Computed values

## O3-sodium cobalt oxide (space group R-3m)
revPBE results
calculated direct gap Eg,dir: 0.886 eV

## β-silicon nitride (space group P63/m), bismuth at the silicon position, sublattice concentration 1/12
PBEsol results
lattice constant a: 7.763 angstrom
lattice constant c: 2.978 angstrom
avg. dopant–NN distance (4 neighbors): 2.116 angstrom
lattice volume change on a per-atom basis: 5.794 %

## Ga4Se3S (space group P3m1), lead at the gallium position (site 3 of 4), doped with 6.25% lead
PBE+D3(BJ) results
lattice constant a: 3.772 angstrom
lattice constant c: 15.74 angstrom
avg. dopant–NN distance (4 neighbors): 2.756 angstrom
lattice volume change on a per-atom basis: 2.433 %

## bcc niobium
PET-OMAD-S (machine-learned potential) results
isotropic shear modulus μ (Hill approximation): 22.19 GPa
Young's modulus E in the Hill approximation: 63.40 GPa
single-crystal elastic constant C11: 196.3 GPa
single-crystal elastic constant C12: 123.0 GPa
single-crystal elastic constant C44: 15.66 GPa
Poisson's ratio (Hill): 0.428
lab value: shear modulus = 37.5 GPa (bcc), Young's modulus = 103 GPa, C11 = 247 GPa (bcc), C12 = 139 GPa (bcc, single crystal), C44 = 28.7 GPa (bcc, 298 K), Poisson's ratio = 0.397 (bcc, 298 K)